DFT results

## vacant Si site near the interface of SiO2 on 4H-SiC(11-20), in 4H-SiC, d = 5.3 Å from interface 1, site CN = 4 (C)
HSE06 results
remark: one site in one model; the defect moves or rebonds away from this site; this method missed its lab check
Fermi level above the amorphous SiO2 VBM at which charge states +1 and -1 have equal formation energy: 4.39 eV
trap level (+1/-1) below E_C of a-SiO2: 3.08 eV